[RPBE at r²SCAN's lattice] wurtzite AlN (space group P63mc), Y–N defect pair (Y_Al–N_i), charge +3, C1 symmetry, local vibrational mode: the 2nd highest of 2 (remark: the structure may be metastable in r2SCAN): harmonic wavenumber = 942 cm-1
[GGA-PBEsol] β-Si3N4(0001) with surface densities of 6.0 nm⁻² for NH2 and 6.0 nm⁻² for NH, band of the wag of NH2 bonded to Hf and Si (the 3rd highest in wavenumber of 4 such; one mode per cell) at the reacting site after the step N-H* + HfI4 → N-HfI3* + HI, 1.5 nm² per periodic cell (remark: such values missed their lab check in r2SCAN+rVV10; the product may have lower forms): harmonic wavenumber = 885 cm-1
[RPBE at r²SCAN's lattice] sapphire (Al2O3), Ga–N defect pair (Ga_Al–N_O), charge +3, C1 symmetry, local vibrational mode: the only one (remark: its lab check passed, but had no case like this; may lie within the host's longitudinal optical band): harmonic wavenumber = 865 cm-1
[r²SCAN+rVV10] Q³ α-cristobalite SiO2(101) surface (4.9 SiOH nm⁻²), band of the umbrella of CH3 bonded to O (3 modes per cell) at the reacting site after the step O-H* + Si(nPr)(OMe)3 → O-Si(OMe)3* + C3H8, 1.6 nm² per periodic cell (remark: such values missed their lab check in r2SCAN+rVV10; the product may have lower forms): harmonic wavenumber (intensity-weighted mean) = 1474 cm-1, harmonic wavenumber with D in place of H = 1105 cm-1